At the rVV10 level, monoclinic Re3S3SeTe2 in Cm shows an energy of formation of -0.15 eV per atom.